First-principles data

We ran HSE06 on Sm3AlS6 [Cmc21, orthorhombic] (remark: 4f levels left out) and found that its computed E_g is 3.04 eV.